Simulation summary

We ran SCAN+rVV10 on a neutral selenium antisite on the cadmium site (site 4 of 5) in monoclinic Mg<sub>2</sub>Cd<sub>5</sub>Se<sub>2</sub>Te<sub>5</sub> (Cm, monoclinic) (42 atoms per supercell, pure elements as reference) (remark: doubtful: it includes the strain energy of another functional's geometry) and found that its formation energy E<sub>f</sub> is 2.2 eV.
We ran DFT (PBEsol) on a neutral Li interstitial in CuIn5Se8 (C2) (28-atom cell, from the pure elements) (remark: doubtful) and found that its formation energy E<sub>f</sub> is -0.6 eV.
We ran DFT-LDA on a neutral In-on-Fe antisite in NbFe2In (Fm-3m) (32-atom cell, from the pure elements) (remark: doubtful: it includes the strain energy of another functional's geometry) and found that its formation energy E<sub>f</sub> is 2.2 eV.
We ran TM on a neutral arsenic antisite on the tellurium site (site 1 of 2) in rhombohedral TlAsTe<sub>2</sub> (R3m, rhombohedral) (28 atoms per supercell, pure elements as reference) (remark: doubtful: it includes the strain energy of another functional's geometry) and found that its formation energy E<sub>f</sub> is 0.8 eV.
When a neutral copper antisite on the molybdenum site in tetragonal Ti<sub>4</sub>MoCu<sub>3</sub> (P4/mmm, tetragonal) (32 atoms per supercell, pure elements as reference) is calculated with DFT (PBEsol), the formation energy E<sub>f</sub> is 0.2 eV.
When a neutral Al vacancy (site 2 of 5) in Al4As3Sb (Amm2) (48-atom cell, from the pure elements) is calculated with optB88-vdW (remark: doubtful: it includes the strain energy of another functional's geometry), the formation energy E<sub>f</sub> is 2.7 eV.
We ran DFT (PBEsol) on a neutral Cu interstitial in Ge3P4 (P-43m) (28-atom cell, Ge-rich) (remark: doubtful) and found that its formation energy E<sub>f</sub> is -0.7 eV.
We ran DFT (PBEsol) on a neutral bismuth monovacancy (6-fold site) in hexagonal Au<sub>2</sub>Bi<sub>3</sub> (P6<sub>3</sub>/mmc, hexagonal) (Au-rich environment, 30 atoms per supercell) and found that its formation energy E<sub>f</sub> is 1.1 eV.
We ran HSE06 hybrid DFT on a neutral silicon monovacancy (site 8 of 8) in monoclinic Si<sub>2</sub>CGe (Cm, monoclinic) (48 atoms per supercell, pure elements as reference) (remark: doubtful: it includes the strain energy of another functional's geometry) and found that its formation energy E<sub>f</sub> is 0.0 eV.
We ran r2SCAN+rVV10 on a neutral V vacancy (site 3 of 3) in V3Cr3Mn2 (Pmmm) (32-atom cell, from the pure elements) and found that its formation energy E<sub>f</sub> is 4.4 eV.
When a neutral zinc monovacancy in orthorhombic Fe<sub>2</sub>IrZn (Cmmm, orthorhombic) (32 atoms per supercell, pure elements as reference) is calculated with DFT (PBEsol), the formation energy E<sub>f</sub> is 1.8 eV.
When a neutral manganese monovacancy (4-fold site) in monoclinic FeMn<sub>2</sub>S<sub>4</sub> (Cm, monoclinic) (28 atoms per supercell, pure elements as reference) is calculated with PET-OMat-S (machine-learned potential) (remark: doubtful), the formation energy E<sub>f</sub> is 0.8 eV.
We ran MACE-MPA-0 (machine-learned potential) on a neutral carbon monovacancy in anti-CdCl2-type Y<sub>2</sub>C (C-rich environment, 36 atoms per supercell) and found that its formation energy E<sub>f</sub> is 1.2 eV.
When a neutral zirconium monovacancy in MgCu2-type ZrFe<sub>2</sub> (Fe-rich environment, 24 atoms per supercell) is calculated with DFT-LDA (remark: doubtful: it includes the strain energy of another functional's geometry), the formation energy E<sub>f</sub> is 3.1 eV.
We ran DFT-LDA on a neutral Al vacancy in Ba2Mg3Al (R-3m) (24-atom cell, from the pure elements) (remark: doubtful: it includes the strain energy of another functional's geometry) and found that its formation energy E<sub>f</sub> is 1.2 eV.
When a neutral zinc monovacancy (site 7 of 7) in monoclinic HgZn<sub>7</sub>SeTe<sub>7</sub> (Pm, monoclinic) (32 atoms per supercell, pure elements as reference) is calculated with optB88-vdW (remark: doubtful: it includes the strain energy of another functional's geometry), the formation energy E<sub>f</sub> is 1.5 eV.
When a neutral copper antisite on the zinc site (site 3 of 3) in monoclinic Cu<sub>6</sub>Zn<sub>6</sub>In (C2/m, monoclinic) (26 atoms per supercell, pure elements as reference) is calculated with r2SCAN+SOC (remark: doubtful: it includes the strain energy of another functional's geometry), the formation energy E<sub>f</sub> is 0.2 eV.
When a neutral Au interstitial in Ca2AuZn4Si3 (P-4m2) (30-atom cell, from the pure elements) is calculated with DFT (PBEsol), the formation energy E<sub>f</sub> is 1.1 eV.
When a neutral aluminum monovacancy in trigonal Y<sub>3</sub>CuAl<sub>3</sub>Ge<sub>2</sub> (P31m, trigonal) (27 atoms per supercell, pure elements as reference) is calculated with HSE06 hybrid DFT (remark: doubtful: it includes the strain energy of another functional's geometry), the formation energy E<sub>f</sub> is 1.6 eV.
When a neutral cobalt antisite on the tantalum site (next to 12 Co, 2 Nb and 2 Ta) in orthorhombic TiTa<sub>2</sub>NbCo<sub>8</sub> (Pmm2, orthorhombic) (24 atoms per supercell, pure elements as reference) is calculated with r2SCAN+rVV10 (remark: doubtful: it includes the strain energy of another functional's geometry), the formation energy E<sub>f</sub> is 0.5 eV.
We ran N12 on a neutral carbon interstitial in hexagonal Fe<sub>3</sub>C (P6<sub>3</sub>22, hexagonal) (C-rich environment, 24 atoms per supercell) (remark: doubtful: it includes the strain energy of another functional's geometry) and found that its formation energy E<sub>f</sub> is 1.1 eV.
We ran r2SCAN+D3(BJ)-ATM on a neutral strontium monovacancy (8-fold site) in monoclinic Sr<sub>3</sub>IrO<sub>6</sub> (P2<sub>1</sub>/c, monoclinic) (40 atoms per supercell, pure elements as reference) (remark: not the ground state; doubtful: it includes the strain energy of another functional's geometry) and found that its formation energy E<sub>f</sub> is 7.7 eV.
We ran HSE06 hybrid DFT on a neutral zinc monovacancy (site 1 of 2) in tetragonal Zn<sub>3</sub>Al (I4/mmm, tetragonal) (Zn-rich environment, 32 atoms per supercell) (remark: doubtful: it includes the strain energy of another functional's geometry) and found that its formation energy E<sub>f</sub> is 0.3 eV.
When a neutral Se-on-Te antisite in Pb4SSe2Te (R3m) (32-atom cell, from the pure elements) is calculated with r2SCAN meta-GGA, the formation energy E<sub>f</sub> is -0.3 eV.